Simulation summary

tetragonal RuFe₂Co [P4/mmm]; DFT-PBEsol; density of electronic states g(E) within roughly 0.2 eV on either side of the Fermi level 1.239 states/eV per atom; near-E_F spin polarization -1.99 %; maximum site-projected spin moment 2.782 μB
AgZn [Pm-3m], on the lattice of MnZn; DFT-PBEsol; density of electronic states g(E) within roughly 0.2 eV on either side of the Fermi level 0.213 states/eV per atom; Fermi-surface average of v_F 14.72 10⁵ m/s; elastic stiffness constant C11 289.8 GPa; elastic stiffness constant C12 263.4 GPa; elastic stiffness constant C44 134.8 GPa
MoReS₄, isolated sheet, biaxial in-plane strain ε = +1.6%; LDA+SOC (remark: doubtful: the average over energy may be far from the value at the Fermi level itself, and can even change the other way); density of electronic states g(E) within roughly 0.2 eV on either side of the Fermi level 0.590 states/eV per atom
AuIn2 [P-3m1]; DFT-PBE; density of electronic states g(E) within roughly 0.2 eV on either side of the Fermi level 0.400 states/eV per atom; Fermi-surface average of v_F 10.75 10⁵ m/s
Pb4GeSn3 [P2], -1% uniaxial strain along [001]; DFT (LDA); density of electronic states g(E) within roughly 0.2 eV on either side of the Fermi level 0.121 states/eV per atom; E_strained − E_unstrained 0.381 meV/atom; longitudinal stress in uniaxial tension (+) or compression (−) -0.370 GPa
monoclinic LaZr₃Si₄ [Pm], under biaxial strain of -2.25% in the (001) plane, other dimensions fixed; DFT-PBEsol; density of electronic states g(E) within roughly 0.2 eV on either side of the Fermi level 0.426 states/eV per atom
tetragonal HgSnS₂ [P4mm]; rev-vdW-DF2 (remark: doubtful); density of electronic states g(E) within roughly 0.2 eV on either side of the Fermi level 0.203 states/eV per atom
LaAlPb [I41md]; revTPSS; density of electronic states g(E) within roughly 0.2 eV on either side of the Fermi level 0.383 states/eV per atom
monoclinic Ta₂WCN₂ [Pm], under biaxial strain of +2.4% in the (010) plane, other dimensions fixed; DFT-PBE; density of electronic states g(E) within roughly 0.2 eV on either side of the Fermi level 0.150 states/eV per atom; E_strained − E_unstrained 27.75 meV/atom; mean biaxial stress (tension positive) 16.03 GPa
TiSi2-type titanium digermanide; revTPSS; density of electronic states g(E) within roughly 0.2 eV on either side of the Fermi level 0.359 states/eV per atom
orthorhombic Ba₂Zr₂Se₃Te₃ [Amm2]; DFT-PBEsol; density of electronic states g(E) within roughly 0.2 eV on either side of the Fermi level 0.236 states/eV per atom
monoclinic RuPtNi₂Ge₄ [Pm], +2.4% isotropic strain within the (001) plane; DFT-PBEsol; density of electronic states g(E) within roughly 0.2 eV on either side of the Fermi level 0.332 states/eV per atom; E_strained − E_unstrained 11.81 meV/atom; mean biaxial stress (tension positive) 5.265 GPa